Simulation summary

Within r2SCAN, Ca3 Cu2 O5 (Immm, orthorhombic) is found to have an rms atomic displacement of calcium per Cartesian direction at 0 K of 0.046 Å, an rms atomic displacement of copper per Cartesian direction at 0 K of 0.038 Å and an rms atomic displacement of oxygen per Cartesian direction at 0 K of 0.059 Å.
Ba1 In1 O4 Y1 (P2$_1$/c, monoclinic) was studied in r2SCAN, where its rms atomic displacement of barium per Cartesian direction at 0 K equals 0.038 Å, its rms atomic displacement of yttrium per Cartesian direction at 0 K equals 0.036 Å, its rms atomic displacement of indium per Cartesian direction at 0 K equals 0.032 Å and its rms atomic displacement of oxygen per Cartesian direction at 0 K equals 0.060 Å.
Within r2SCAN, Fe6 Ge6 Hf1 (P6/mmm, hexagonal) is found to have an rms atomic displacement of hafnium per Cartesian direction at 0 K of 0.031 Å, an rms atomic displacement of iron per Cartesian direction at 0 K of 0.039 Å and an rms atomic displacement of germanium per Cartesian direction at 0 K of 0.039 Å.
Within r2SCAN+rVV10, Cd1 Sb2 Si1 (I$\bar{4}$2d, tetragonal) is found to have an rms atomic displacement of cadmium per Cartesian direction at 0 K of 0.047 Å, an rms atomic displacement of silicon per Cartesian direction at 0 K of 0.052 Å and an rms atomic displacement of antimony per Cartesian direction at 0 K of 0.041 Å.
Within r2SCAN, Ag1 In1 S4 Sn1 (Imma, orthorhombic) is found to have an rms atomic displacement of silver per Cartesian direction at 0 K of 0.049 Å, an rms atomic displacement of indium per Cartesian direction at 0 K of 0.041 Å, an rms atomic displacement of tin per Cartesian direction at 0 K of 0.039 Å and an rms atomic displacement of sulfur per Cartesian direction at 0 K of 0.051 Å.
Pr2Br5 (P21/m) was studied in r2SCAN+rVV10, where its rms atomic displacement of praseodymium per Cartesian direction at 0 K equals 0.038 Å and its rms atomic displacement of bromine per Cartesian direction at 0 K equals 0.047 Å.
Within r2SCAN, Ni1 Pb1 Y1 (Pnma, orthorhombic) is found to have an rms atomic displacement of yttrium per Cartesian direction at 0 K of 0.042 Å, an rms atomic displacement of nickel per Cartesian direction at 0 K of 0.049 Å and an rms atomic displacement of lead per Cartesian direction at 0 K of 0.033 Å.
BiAlRhO6 (P-31c) was studied in r2SCAN, where its rms atomic displacement of bismuth per Cartesian direction at 0 K equals 0.027 Å, its rms atomic displacement of aluminum per Cartesian direction at 0 K equals 0.044 Å, its rms atomic displacement of rhodium per Cartesian direction at 0 K equals 0.029 Å and its rms atomic displacement of oxygen per Cartesian direction at 0 K equals 0.054 Å.
Within r2SCAN+U, orthorhombic HoFeO$_3$ is found to have an rms atomic displacement of holmium per Cartesian direction at 0 K of 0.031 Å, an rms atomic displacement of iron per Cartesian direction at 0 K of 0.037 Å and an rms atomic displacement of oxygen per Cartesian direction at 0 K of 0.054 Å.
B1 Pd2 (Pnnm, orthorhombic) was studied in r2SCAN, where its rms atomic displacement of palladium per Cartesian direction at 0 K equals 0.037 Å and its rms atomic displacement of boron per Cartesian direction at 0 K equals 0.060 Å.
Within r2SCAN, Ba1 Hf4 O24 P6 (R$\bar{3}$, rhombohedral) is found to have an rms atomic displacement of barium per Cartesian direction at 0 K of 0.050 Å, an rms atomic displacement of hafnium per Cartesian direction at 0 K of 0.029 Å, an rms atomic displacement of phosphorus per Cartesian direction at 0 K of 0.039 Å and an rms atomic displacement of oxygen per Cartesian direction at 0 K of 0.061 Å.
SrAl2TeO6 (C2/c) was studied in r2SCAN, where its rms atomic displacement of strontium per Cartesian direction at 0 K equals 0.040 Å, its rms atomic displacement of aluminum per Cartesian direction at 0 K equals 0.044 Å, its rms atomic displacement of tellurium per Cartesian direction at 0 K equals 0.033 Å and its rms atomic displacement of oxygen per Cartesian direction at 0 K equals 0.059 Å.
Ho2 O5 Si1 (P2$_1$/c, monoclinic) was studied in r2SCAN, where its rms atomic displacement of holmium per Cartesian direction at 0 K equals 0.030 Å, its rms atomic displacement of silicon per Cartesian direction at 0 K equals 0.039 Å and its rms atomic displacement of oxygen per Cartesian direction at 0 K equals 0.055 Å.
CaMnSn (P4/nmm) was studied in r2SCAN, where its rms atomic displacement of calcium per Cartesian direction at 0 K equals 0.054 Å, its rms atomic displacement of manganese per Cartesian direction at 0 K equals 0.048 Å and its rms atomic displacement of tin per Cartesian direction at 0 K equals 0.039 Å.
Within r2SCAN+U, B7 Cr3 I1 O13 (F$\bar{4}$3c, cubic) is found to have an rms atomic displacement of chromium per Cartesian direction at 0 K of 0.042 Å, an rms atomic displacement of boron per Cartesian direction at 0 K of 0.050 Å, an rms atomic displacement of oxygen per Cartesian direction at 0 K of 0.048 Å and an rms atomic displacement of iodine per Cartesian direction at 0 K of 0.038 Å.
Within r2SCAN, Ba6Y2W3O18 (R-3m) is found to have an rms atomic displacement of barium per Cartesian direction at 0 K of 0.038 Å, an rms atomic displacement of yttrium per Cartesian direction at 0 K of 0.033 Å, an rms atomic displacement of tungsten per Cartesian direction at 0 K of 0.027 Å and an rms atomic displacement of oxygen per Cartesian direction at 0 K of 0.063 Å.
CsCl-type RbF was studied in r2SCAN, where its rms atomic displacement of rubidium per Cartesian direction at 0 K equals 0.052 Å and its rms atomic displacement of fluorine per Cartesian direction at 0 K equals 0.076 Å.
Within r2SCAN, Ag1 Cs1 F3 (I4/mcm, tetragonal) is found to have an rms atomic displacement of cesium per Cartesian direction at 0 K of 0.045 Å, an rms atomic displacement of silver per Cartesian direction at 0 K of 0.039 Å and an rms atomic displacement of fluorine per Cartesian direction at 0 K of 0.072 Å.
Within r2SCAN, Ge1 Ni1 Zr1 (Pnma, orthorhombic) is found to have an rms atomic displacement of zirconium per Cartesian direction at 0 K of 0.035 Å, an rms atomic displacement of nickel per Cartesian direction at 0 K of 0.042 Å and an rms atomic displacement of germanium per Cartesian direction at 0 K of 0.037 Å.
C1 N1 Ti6 (P$\bar{3}$1c, trigonal) was studied in r2SCAN, where its rms atomic displacement of titanium per Cartesian direction at 0 K equals 0.043 Å, its rms atomic displacement of carbon per Cartesian direction at 0 K equals 0.055 Å and its rms atomic displacement of nitrogen per Cartesian direction at 0 K equals 0.053 Å.
Within r2SCAN, Ba1 Ga4 O12 Sb2 (I4/m, tetragonal) is found to have an rms atomic displacement of barium per Cartesian direction at 0 K of 0.042 Å, an rms atomic displacement of gallium per Cartesian direction at 0 K of 0.035 Å, an rms atomic displacement of antimony per Cartesian direction at 0 K of 0.028 Å and an rms atomic displacement of oxygen per Cartesian direction at 0 K of 0.052 Å.
Within r2SCAN, Ag2ZnSiS4 (Pmn21) is found to have an rms atomic displacement of silver per Cartesian direction at 0 K of 0.054 Å, an rms atomic displacement of zinc per Cartesian direction at 0 K of 0.050 Å, an rms atomic displacement of silicon per Cartesian direction at 0 K of 0.048 Å and an rms atomic displacement of sulfur per Cartesian direction at 0 K of 0.052 Å.
Within r2SCAN+U+rVV10, As2 B1 Fe1 O6 (C2/c, monoclinic) is found to have an rms atomic displacement of iron per Cartesian direction at 0 K of 0.045 Å, an rms atomic displacement of boron per Cartesian direction at 0 K of 0.055 Å, an rms atomic displacement of arsenic per Cartesian direction at 0 K of 0.043 Å and an rms atomic displacement of oxygen per Cartesian direction at 0 K of 0.060 Å.
Within r2SCAN, Cr3 K1 Se3 (P6$_3$/m, hexagonal) is found to have an rms atomic displacement of potassium per Cartesian direction at 0 K of 0.070 Å, an rms atomic displacement of chromium per Cartesian direction at 0 K of 0.046 Å and an rms atomic displacement of selenium per Cartesian direction at 0 K of 0.044 Å.